First-principles data

Formula; Symmetry; System; Theory; Remark; Result
amorphous In-Ga-Zn-O (In:Ga:Zn = 4:1:1); -; "In atom (bonded to 5 O; 2.89 Å from the defect) at an O vacancy holding two H (charge 0; as two H on metals; the missing O was bonded to 3 In; nearest metals In at 2.1 Å, In at 2.2 Å, In at 2.2 Å, In at 3.0 Å and In at 3.4 Å)"; LAK on r2SCAN geometries; "such values missed their lab check, which had only other elements; a learned potential made the glass"; ¹¹⁵In NQCC (C_Q) -144 MHz
amorphous GaZnO_x (Ga/Zn = 2/1); -; O atom (bonded to 3 Ga at 1.86 to 1.94 Å), defect-free quenched configuration #3; LAK on r2SCAN geometries; "such values missed their lab check; a learned potential made the glass"; ¹⁷O quadrupole coupling C_Q (eQV_zz/h) 6.07 MHz
bare anatase TiO2(101) slab; -; ordered monolayer of the phosphonic acid C11H26NO3P (R-PO(OH)2 → RPO3H* + H*, R = 11-aminoundecyl, H* on a surface anion), 2-molecule cell, 5.17 molecules/nm²; BEEF-vdW on rev-vdW-DF2 geometries; "not checked against measurements; protons moved, so the layer isn't quite the equation's product"; average reaction energy per adsorbate (uncoated surface and gas as reference, negative = favourable) -1.99 eV
(-111)-oriented monoclinic ZrO2 with a bare surface; -; "band of the C-H stretch of CH3 bonded to N (the higher in wavenumber of 2 such; one mode per cell) at the reacting site after the step SiMe3(NMe2) → SiMe3* + NMe2*, cell area 1.3 nm²"; r2SCAN+rVV10; the product may have lower forms; "mean bond distance of the stretching bonds 1.096 Å; longitudinal interatomic force constant (Cartesian IFC) of the bond 28.8 eV/Å²"
4H-SiC; P63mc; S on C's site next to Ti on Si's site, 4H polytype, charge +2, on the C site with 4 Si at 1.89 Å and the Si site with 4 C at 1.88 to 1.89 Å; r2SCAN meta-GGA; -; "⟨q_Bader⟩ over 3 C atoms at 2.3 Å from the defect centre -2.46 e; ⟨q_Bader⟩ over 3 Si atoms at 2.9 Å from the defect centre 2.71 e; ⟨q_Bader⟩ over 4 C atoms at 3.4 Å from the defect centre -2.73 e; Bader charge of one C atom 3.5 Å from the defect center -2.62 e; ⟨q_Bader⟩ over 3 Si atoms at 3.6 Å from the defect centre 2.70 e; ⟨q_Bader⟩ over 3 C atoms at 4.3 Å from the defect centre -2.72 e"
anatase TiO2 (I41/amd) with Hf at 1.56% of the Ti positions and a dopant density of 4.6 × 10²⁰ /cm³; -; periodic neutral impurities, r2SCAN lattice of the undoped host, spin-orbit coupling neglected; TASK on r2SCAN geometries; not checked against measurements; electron–dopant scattering potential (rms matrix element × cell volume) for states 0.66 Å⁻¹ apart and 0.12 eV from the band edge 37 eV Å³
fluorinated rutile SnO2(110), with 9.3 F per nm²; -; top Sn atom (originally bonded to 5 O and 1 F) carrying 3 CF3COO (the surface has 3 F fewer), 1.29 nm² cell; r2SCAN+rVV10; "a state may be metastable; sensitive to the slab's thickness"; "atoms-in-molecules (AIM) Bader charge of Sn 2.59 e; overall QTAIM (Bader) charge of the ligands -1.97 e; displacement of the Sn atom toward the vacuum 0.86 Å; shortest Sn-surface bond distance, d_min 2.18 Å; remaining surface coordination of the Sn atom, ligands excluded 4"
TaSi2; P6222; free-standing 0.97 nm diameter [10-10] nanowire, 42 atoms per repeat, as Ta14Si28; r2SCAN meta-GGA; "this method missed its lab check on elements' work functions; partly reconstructed from the ideal cut"; workfunction ϕ 4.38 eV